With GGA-PBEsol, we obtain for gadolinium and silicon co-doped monoclinic Hf0.5Zr0.5O2 (P21/c) on 6.25% and 3.12% of cation sites respectively, with 1.56% of O sites vacant for charge compensation (cell and ions relaxed to zero stress, single Zr15Hf14Gd2SiO63 SQS cell) (remark: not checked against measurements) an average ion-clamped dielectric constant ε∞ of 4.99. With HSE06, we obtain for polar orthorhombic (Pca21) HfO2 with Sr on 6.25% of the cation sites and W on 6.25% of the cation sites (stress-free, one quasi-random Hf28Sr2W2O64 cell) (remark: not checked against measurements) an average ion-clamped dielectric constant ε∞ of 4.47.